Calculations on the aqueous cleavage of the In-N bond of In(OH)2(H2O)-NHIn(OH)2(H2O) (a cluster model of InN) by HCl (3 further explicit waters, etchant at 1 mol/L, its parts already together, a path on which the metal first binds the new group) with PBE0-D3(BJ)/SMD//B3LYP-D4 (remark: this method missed its lab check; includes the metal's uptake of water; the metal may hold too few waters; forms with a further bridge, which can be much lower, were left out) yield a ΔG(separated reactants → reactant complex) at 25 °C of -77.8 kJ/mol, a relative Gibbs energy of TS1 (In-Cl formation, 25 °C, separated reactants taken as zero) of -61.5 kJ/mol, a ΔG of the intermediate vs. separated reactants (bond intact, new ligand other than H2O on the metal, 25 °C) of -95.3 kJ/mol, a ΔG(TS2, In–N cleavage + H transfer) vs. separated reactants at 25 °C of -40.4 kJ/mol and a product-complex free energy at 25 °C, referenced to the free reactants of -107.5 kJ/mol. With ωB97M-V/C-PCM//B3LYP-D4, we obtain for aqueous Hf-O scission with H₃PO₄ as the etching species (Hf(OH)₃-OHf(OH)₃ cluster for HfO₂) (explicit solvation by 6 further H2O, 1 mol dm⁻³ etchant, mechanism in which the metal first coordinates the new ligand) (remark: this method missed its lab check; includes the metal's uptake of water; the metal may hold too few waters; forms with a further bridge, which can be much lower, were left out) a ΔG(separated reactants → reactant complex) at 25 °C of -171.1 kJ/mol, a relative Gibbs energy of TS1 (Hf-O formation, 25 °C, separated reactants taken as zero) of -144.9 kJ/mol, a ΔG of the intermediate vs. separated reactants (bond intact, new ligand other than H2O on the metal, 25 °C) of -205.2 kJ/mol and a product-complex free energy at 25 °C, referenced to the free reactants of -193.1 kJ/mol. With r2SCAN-D4/SMD//B3LYP-D4, we obtain for Si-Si bond cleavage in SiH(SiH₃)₂-SiH₃ (a cluster model of silicon) by OH⁻ in aqueous solution (no extra explicit waters, [etchant] = 1 mol/L, by an associative mechanism) (remark: this method missed its lab check; with so few waters the separated reactants lie too high, so the etchant seems too reactive) a ΔG(separated reactants → reactant complex) at 25 °C of 15.7 kJ/mol, a relative Gibbs energy of TS1 (Si-O formation, 25 °C, separated reactants taken as zero) of 28.2 kJ/mol, a ΔG(INT1, adduct) at 25 °C relative to separated reactants of -22.4 kJ/mol, a free energy of the second transition state (Si–Si bond breaking) with respect to the isolated reactants at 25 °C of -0.2 kJ/mol, a G(INT2) − G(separated reactants) at 25 °C (bond broken, new group on the center) of -14.5 kJ/mol and a Gibbs energy ΔG of transition state 3 (hydrogen transfer step) with respect to infinitely separated reactants at 25 °C of -18.1 kJ/mol. With ωB97M-V/SMD//B3LYP-D4, we obtain for the aqueous cleavage of the Si-Ge bond of Si(OH)3-GeH3 (a cluster model of SiGe) by water (helped by H3PO4) (3 further explicit waters, etchant at 1 mol/L, associative path) (remark: this method missed its lab check) a ΔG(separated reactants → reactant complex) at 25 °C of 16.9 kJ/mol, a relative Gibbs energy of TS1 (Si-O formation, 25 °C, separated reactants taken as zero) of 66.2 kJ/mol, a ΔG(INT1, adduct) at 25 °C relative to separated reactants of 65.7 kJ/mol, a ΔG(TS2, Si–Ge cleavage + H transfer) vs. separated reactants at 25 °C of 89.7 kJ/mol, a G(INT2) − G(separated reactants) at 25 °C (bond broken, new group on the center) of 67.6 kJ/mol and a Gibbs free energy of TS3 (2 H transfers) relative to the separated reactants at 25 °C of 68.7 kJ/mol. With ωB97M-V/SMD//B3LYP-D4, we obtain for the OH⁻-mediated aqueous cleavage, with N(CH₃)₄⁺, of the Si-Si bond of SiF-Si at a cage corner, in a ten-atom silicon cluster model capped with H mimicking a (111) face (associative reaction path, 1 M etchant as a preformed complex, 3 added explicit waters) (remark: this method missed its lab check) a ΔG(separated reactants → reactant complex) at 25 °C of 24.8 kJ/mol, a relative Gibbs energy of TS1 (Si-O formation, 25 °C, separated reactants taken as zero) of 42.2 kJ/mol, a ΔG of the adduct intermediate with respect to the separate reactants at 25 °C of -25.8 kJ/mol, a G_rel(TS2) for Si-Si scission and H transfer (T = 25 °C, isolated reactants = 0) of 4.9 kJ/mol and a product-complex free energy at 25 °C, referenced to the free reactants of -97.9 kJ/mol. With LC-ωPBE-D3(BJ)/SMD//B3LYP-D4, we obtain for the In–O bond-breaking step in the wet etching of In₂O₃ (modeled by the In(OH)₂(H₂O)-OIn(OH)₂(H₂O) cluster) by CH3COOH(aq) (explicit solvation by 3 further H2O, 1 mol dm⁻³ etchant, mechanism in which the metal first coordinates the new ligand) (remark: this method missed its lab check; includes the metal's uptake of water; the metal may hold too few waters; forms with a further bridge, which can be much lower, were left out) a ΔG(separated reactants → reactant complex) at 25 °C of -66.9 kJ/mol, a relative free energy ΔG of IM1 at 25 °C (bond still intact, new ligand other than water at the metal centre, separated reactants taken as zero) of -82.9 kJ/mol, a G(TS2) − ΣG(isolated reactants) for the In–O bond-forming step at 25 °C of -62.4 kJ/mol, a second-intermediate free energy referenced to the free reactants (bond not yet broken, entering group other than water bonded to the metal, 25 °C) of -88.2 kJ/mol and a Gibbs free energy change from the isolated reactants to transition state 3 (indium–oxygen bond scission) at 25 °C of -48.7 kJ/mol. Calculations on the aqueous cleavage of the Si-C bond of SiF3-CH2SiH3 (a cluster model of SiC or SiCO) by F⁻ with NH4⁺ (3 further explicit waters, etchant at 1 mol/L, its parts already together, associative path) with ωB97M-V/SMD//B3LYP-D4 (remark: this method missed its lab check) yield a ΔG(separated reactants → reactant complex) at 25 °C of 48.8 kJ/mol, a Gibbs energy of the first transition state relative to the separated reactants (Si-F forms and Si-O forms, 25 °C) of 75.5 kJ/mol, a ΔG of the adduct intermediate with respect to the separate reactants at 25 °C of 8.5 kJ/mol, a relative free energy of TS2 at 25 °C (Si-C cleavage and H transfer, separated reactants taken as zero) of 112.2 kJ/mol and a product-complex free energy at 25 °C, referenced to the free reactants of -102.1 kJ/mol. Calculations on the aqueous-phase hydrolysis of the Si-O linkage by H₃O⁺ in the SiF₃-OSiH₃ cluster representing SiO₂ (no extra explicit waters, [etchant] = 1 mol/L, by an associative mechanism) with ωB97M-V/C-PCM//B3LYP-D4 (remark: this method missed its lab check; a structure keeps a stray imaginary mode; with so few waters the separated reactants lie too high, so the etchant seems too reactive) yield a ΔG(separated reactants → reactant complex) at 25 °C of 31.9 kJ/mol. With LC-ωPBE-D3(BJ)/SMD//B3LYP-D4, we obtain for the aqueous-phase hydrolysis of the Si-Ge linkage by H₃O⁺ in the SiH(OH)₂-GeH₃ cluster representing SiGe (extra explicit H2O: 3, etchant: 1 mol/L, pathway: direct, no adduct) (remark: this method missed its lab check; probably too high, as the hydronium must stay beside the bond) a ΔG(separated reactants → reactant complex) at 25 °C of 32.3 kJ/mol, a ΔG‡(TS1) from separated reactants for Si–O formation, Si–Ge cleavage and H transfer at 25 °C of 139.6 kJ/mol, a relative Gibbs energy ΔG of the intermediate (bond cleaved, incoming group bound to the central atom, 25 °C, separated reactants as zero) of 116.8 kJ/mol, a Gibbs free energy of TS2 (2 H transfers) relative to the separated reactants at 25 °C of 111.8 kJ/mol and a product-complex free energy at 25 °C, referenced to the free reactants of -46.2 kJ/mol. Calculations on the aqueous cleavage of the Si-B bond of SiH2(OH)-BH3⁻ (a cluster model of boron-doped silicon) by water (helped by H3PO4) (3 further explicit waters, etchant at 1 mol/L, direct path with no adduct) with r2SCAN-D4/SMD//B3LYP-D4 (remark: this method missed its lab check) yield a ΔG(separated reactants → reactant complex) at 25 °C of 6.6 kJ/mol, a Gibbs free energy of the first transition state (H transfer) relative to the separated reactants at 25 °C of 59.8 kJ/mol, a ΔG(INT) vs. separated reactants (bond intact, 25 °C) of 7.1 kJ/mol, a ΔG‡_TS2 vs. infinitely separated reactants, Si-O formation with Si-B scission, 25 °C of 22.8 kJ/mol and a product-complex free energy at 25 °C, referenced to the free reactants of -72.6 kJ/mol. Calculations on NH₃-mediated hydrolytic rupture of the Si-H bond in Si(OSiH₃)(SiH₃)₂-H (aq), a cluster model of the native oxide on Si (extra explicit waters: 3, etchant: 1 M, mechanism: associative) with PBE0-D3(BJ)/SMD//B3LYP-D4 (remark: this method missed its lab check) yield a ΔG(separated reactants → reactant complex) at 25 °C of 28.6 kJ/mol, a free energy of TS1 (Si–O formation with H transfer) relative to the isolated reactants at 25 °C of 44.1 kJ/mol, a ΔG of the adduct intermediate with respect to the separate reactants at 25 °C of 38.6 kJ/mol, a ΔG(separated reactants → TS2) for Si–H bond cleavage with transfer of H at 25 °C of 56.6 kJ/mol and a product-complex free energy at 25 °C, referenced to the free reactants of -57.3 kJ/mol. With LC-ωPBE-D3(BJ)/SMD//B3LYP-D4, we obtain for the aqueous cleavage of the Ge-O bond of GeH2(GeH3)-OH (a cluster model of germanium) by HF with H3O⁺ (associative reaction path, 1 M etchant as a preformed complex, 3 added explicit waters) (remark: this method missed its lab check) a ΔG(separated reactants → reactant complex) at 25 °C of 13.4 kJ/mol and a product-complex free energy at 25 °C, referenced to the free reactants of 0.3 kJ/mol. Calculations on aqueous Ga-P scission with HF as the etching species (Ga(OH)₂(H₂O)-PH₂ cluster for GaP) (extra explicit H2O: 3, etchant: 1 mol/L, pathway: direct, no adduct) with DLPNO-CCSD(T)/CBS//B3LYP-D4 plus ωB97M-V/SMD solvation (remark: this method missed its lab check; includes the metal's uptake of water; the metal may hold too few waters) yield a ΔG(separated reactants → reactant complex) at 25 °C of -2.6 kJ/mol, a Gibbs free energy of the first transition state (H transfer) relative to the separated reactants at 25 °C of 48.4 kJ/mol, a free energy of the intermediate with respect to the isolated reactants at 25 °C (bond unbroken, no new group on the metal center except water) of 19.7 kJ/mol, a Gibbs energy of the second transition state relative to the separated reactants (Ga-F forms, Ga-P breaks and H transfer, 25 °C) of 42.3 kJ/mol and a product-complex free energy at 25 °C, referenced to the free reactants of -26.6 kJ/mol. With ωB97M-V/C-PCM//B3LYP-D4, we obtain for F⁻-induced Hf–O bond scission in the HfO₂ model cluster HfF₃-OHf(OH)₃ in water (explicit solvation by 3 further H2O, 1 mol dm⁻³ etchant, mechanism in which the metal first coordinates the new ligand) (remark: this method missed its lab check; includes the metal's uptake of water; the metal may hold too few waters; forms with a further bridge, which can be much lower, were left out) a ΔG(separated reactants → reactant complex) at 25 °C of -153.7 kJ/mol, a relative Gibbs energy of TS1 (Hf-F formation, 25 °C, separated reactants taken as zero) of -123.9 kJ/mol, a ΔG of the intermediate vs. separated reactants (bond intact, new ligand other than H2O on the metal, 25 °C) of -233.4 kJ/mol, a ΔG_TS2 relative to the free reactants (Hf-O breaking, T = 25 °C) of -152.1 kJ/mol and a product-complex free energy at 25 °C, referenced to the free reactants of -180.5 kJ/mol. Calculations on the aqueous cleavage of the Ge-Si bond of Ge(OH)F2-SiH3 (a cluster model of SiGe) by OH⁻ (3 further explicit waters, etchant at 1 mol/L, associative path) with PBE0-D3(BJ)/SMD//B3LYP-D4 (remark: this method missed its lab check) yield a ΔG(separated reactants → reactant complex) at 25 °C of -9.5 kJ/mol, a free energy of TS1 (Ge–O formation with H transfer) relative to the isolated reactants at 25 °C of 12.7 kJ/mol, a ΔG of the adduct intermediate with respect to the separate reactants at 25 °C of -47.7 kJ/mol, a ΔG(TS2, Ge–Si cleavage + H transfer) vs. separated reactants at 25 °C of 92.6 kJ/mol and a product-complex free energy at 25 °C, referenced to the free reactants of -63.4 kJ/mol. With ωB97M-V/SMD//B3LYP-D4, we obtain for the aqueous cleavage of the Si-P bond of SiF3-PH2 (a cluster model of phosphorus-doped silicon) by F⁻ (extra explicit waters: 3, etchant: 1 M, mechanism: associative) (remark: this method missed its lab check) a ΔG(separated reactants → reactant complex) at 25 °C of 36.5 kJ/mol, a ΔG(INT1, adduct) at 25 °C relative to separated reactants of -24.4 kJ/mol, a G(TS2) − ΣG(isolated reactants) for the Si–O bond-forming step at 25 °C of -8.1 kJ/mol, a Gibbs free energy of the second intermediate (adduct) relative to the separated reactants at 25 °C of -14.3 kJ/mol, a free energy of TS3 with respect to the isolated reactants at 25 °C for Si–P bond cleavage with 3 hydrogen transfers of 34.7 kJ/mol and a product-complex free energy at 25 °C, referenced to the free reactants of -109.2 kJ/mol. Calculations on Ge–Si bond scission in aqueous GeH₂(OH)-SiH₃, a molecular model of SiGe, by H2O with the aid of H₃PO₄ (extra explicit H2O: 3, etchant: 1 mol/L, pathway: direct, no adduct) with ωB97M-V/C-PCM//B3LYP-D4 (remark: this method missed its lab check) yield a ΔG(separated reactants → reactant complex) at 25 °C of 38.6 kJ/mol, a ΔG‡(TS1) from separated reactants for Ge–O formation, Ge–Si cleavage and H transfer at 25 °C of 179.8 kJ/mol, a relative Gibbs energy ΔG of the intermediate (bond cleaved, incoming group bound to the central atom, 25 °C, separated reactants as zero) of 183.6 kJ/mol, a Gibbs free energy of TS2 (3 H transfers) relative to the separated reactants at 25 °C of 188.3 kJ/mol and a product-complex free energy at 25 °C, referenced to the free reactants of 7.8 kJ/mol. With PBE0-D3(BJ)/SMD//B3LYP-D4, we obtain for the aqueous cleavage of the Si-O bond of SiF3-OSn(OH)3 (a cluster model of a silicate of Sn) by OH⁻ (3 further explicit waters, etchant at 1 mol/L, associative path) (remark: this method missed its lab check; includes the metal's uptake of water; the metal may hold too few waters; forms with a further bridge, which can be much lower, were left out) a ΔG(separated reactants → reactant complex) at 25 °C of -90.4 kJ/mol, a free energy of TS1 (Si–O formation with H transfer) relative to the isolated reactants at 25 °C of -71.1 kJ/mol, a ΔG(INT1, adduct) at 25 °C relative to separated reactants of -86.2 kJ/mol, a Gibbs free energy of TS2 (2 H transfers) relative to the separated reactants at 25 °C of -64.2 kJ/mol, a Gibbs free energy of the second intermediate (adduct) relative to the separated reactants at 25 °C of -83.3 kJ/mol and a Gibbs energy ΔG of transition state 3 (silicon–oxygen bond formation) at 25 °C with respect to the reactants at infinite separation of -64.5 kJ/mol. Calculations on aqueous Ge–O bond hydrolysis in the SiGe oxide cluster model Ge(OH)₃-OSiH₃ (no further explicit waters, etchant at 1 mol/L, direct path with no adduct) with LC-ωPBE-D3(BJ)/SMD//B3LYP-D4 (remark: this method missed its lab check) yield a ΔG(separated reactants → reactant complex) at 25 °C of 12.9 kJ/mol, a free-energy level of the transition state relative to the separated reactants, Ge-O bond making with Ge-O scission and H transfer, 25 °C of 109.6 kJ/mol and a product-complex free energy at 25 °C, referenced to the free reactants of 26.2 kJ/mol. Calculations on the aqueous cleavage of the Si-O bond of SiF3-OSi(OH)3 (a cluster model of SiO2) by F⁻ (4 further explicit waters, etchant at 1 mol/L, associative path) with LC-ωPBE-D3(BJ)/SMD//B3LYP-D4 (remark: this method missed its lab check) yield a ΔG(separated reactants → reactant complex) at 25 °C of 4.2 kJ/mol, a relative Gibbs energy of TS1 (Si-F formation, 25 °C, separated reactants taken as zero) of 9.8 kJ/mol, a ΔG(INT1, adduct) at 25 °C relative to separated reactants of -37.8 kJ/mol, a G(TS2) − ΣG(isolated reactants) for the Si–O bond-forming step at 25 °C of -19.9 kJ/mol, a Gibbs free energy of the second intermediate (adduct) relative to the separated reactants at 25 °C of -35.2 kJ/mol and a relative free energy ΔG of the adduct INT3 at 25 °C with the separated reactants as reference of -0.7 kJ/mol. With LC-ωPBE-D3(BJ)/SMD//B3LYP-D4, we obtain for Si–O bond cleavage in Si(OH)F₂-OSiH₃ (SiO₂ cluster model) by two HF molecules in aqueous solution (associative reaction path, 1 M etchant as a preformed complex, 3 added explicit waters) (remark: this method missed its lab check) a ΔG(separated reactants → reactant complex) at 25 °C of 26.1 kJ/mol. With LC-ωPBE-D3(BJ)/SMD//B3LYP-D4, we obtain for the wet-etch step in which aqueous HF₂⁻ and NH₄⁺ together break the Si-Ge bond of the SiGe model SiH(GeH₃)₂-GeH₃ (associative reaction path, 1 M etchant as a preformed complex, 3 added explicit waters) (remark: this method missed its lab check) a ΔG(separated reactants → reactant complex) at 25 °C of 21.7 kJ/mol, a G_rel of the 1st TS (Si–F formation with 2-fold H transfer, 25 °C, separated reactants as reference) of 79.7 kJ/mol, a ΔG(INT1, adduct) at 25 °C relative to separated reactants of 74.9 kJ/mol, a G(INT2) − G(separated reactants) at 25 °C (bond broken, new group on the center) of 117.3 kJ/mol, a Gibbs energy ΔG of transition state 3 (hydrogen transfer step) with respect to infinitely separated reactants at 25 °C of 110.9 kJ/mol and a product-complex free energy at 25 °C, referenced to the free reactants of -24.5 kJ/mol.